{"compound": "AgInO8Te2", "space_group": "C2/m", "method": "r2SCAN50", "calculated E_g [eV]": 5.42}